First-principles data

ScAgPdIn intermetallic in F-43m, #216
functional: DFT-HSE06
lowest optical phonon at the zone centre (negative if imaginary): 79.96 cm⁻¹

TaVGa<sub>2</sub> intermetallic in Amm2, #38, -0.8% biaxial strain parallel to (001)
functional: DFT-HSE06
calculated band gap: 0.00 eV

Y3GeS2 in P-3m1
functional: DFT-HSE06
calculated band gap: 0.00 eV

ordered Si<sub>0.5</sub>Sn<sub>0.5</sub> in Imm2, #44, uniaxial [001] strain of -1.5%
functional: DFT-PBEsol
energy relative to the unstrained cell: 1.414 meV/atom
uniaxial stress, positive in tension: -0.982 GPa